DFT results

Q: What does PET-MAD-S 1.6 (machine-learned potential) give for Ta2Nb2AsP3 (Cm) (-2.4% biaxial strain in the (010) plane)?
A: The strain energy per atom is 18.30 meV per atom and the mean in-plane normal stress in the tension-positive convention is -7.832 GPa.